Computed values

Hf-Ag-Pt-Zn compound HfAgPtZn in I$\bar{4}$m2, No. 119 / r2SCAN / resistivity times mean free path, ρλ (in the basal plane) 12.09 10⁻¹⁶ Ω m² / resistivity times mean free path, ρλ (along c) 12.26 10⁻¹⁶ Ω m²